Calculated properties

Ag lattice-matched in-plane to an Ir(110) substrate, film thickness 1 ML; r2SCAN+rVV10; Φ: 4.50 eV; d_min(first layer–Ir_sub): 2.83 Å; net atomic charge from Bader analysis, per first-layer atom: 0.10 e; absolute value of the Hirshfeld-projected spin moment per atom, top layer: 0.00 Bohr magnetons; top-layer d-band center, ε_d − E_F: -4.02 eV
single Rh atom on freestanding graphene with a V3 defect, adatom at its adsorption site, supercell with 69 sheet atoms; r2SCAN+rVV10; WF, atom side: 4.68 eV
CH-covered Si-terminated tetragonal WSi₂(112), slab area 1.24 × 10⁻¹⁴ cm² per cell; rev-vdW-DF2; work function Φ at 0.8 nm⁻²: 4.48 eV; Δq_Bader per adsorbate (mean, negative for electron gain) at 0.8 nm⁻²: -1.68 e; work function Φ at 3.2 nm⁻²: 4.17 eV; Δq_Bader per adsorbate (mean, negative for electron gain) at 3.2 nm⁻²: -1.70 e; work function Φ at 9.6 nm⁻²: 3.33 eV; Δq_Bader per adsorbate (mean, negative for electron gain) at 9.6 nm⁻²: -1.80 e
adlayer of Cp on Al-terminated γ-TiAl(110), slab area 1.83 × 10⁻¹⁴ cm² per cell; rev-vdW-DF2; work function Φ at 0.5 nm⁻²: 4.24 eV; Δq_Bader per adsorbate (mean, negative for electron gain) at 0.5 nm⁻²: -0.75 e; work function Φ at 1.1 nm⁻²: 4.24 eV; Δq_Bader per adsorbate (mean, negative for electron gain) at 1.1 nm⁻²: -0.75 e; work function Φ at 1.6 nm⁻²: 4.24 eV; Δq_Bader per adsorbate (mean, negative for electron gain) at 1.6 nm⁻²: -0.75 e